DFT results

Formula  Space group  System  Theory  Result
GaFeI6  Cm  under 2 GPa pressure  HSE06+D3  ρ_calc 4.874 g cm⁻³; average distance from each atom to its closest neighbor 2.509 Å; shortest Ga–neighbor distance in the first coordination shell 2.477 Å; longest center-to-vertex distance in the Ga coordination polyhedron 2.640 Å; volumetric change -20.06 %
Al4CuAg2Ni  P3m1  -  r²SCAN  ρ_calc 6.185 g cm⁻³; average distance from each atom to its closest neighbor 2.503 Å; cell parameter a 4.198 Å; lattice parameter c 7.844 Å; mean bond length between the Ni site and its 11 nearest neighbours 2.632 Å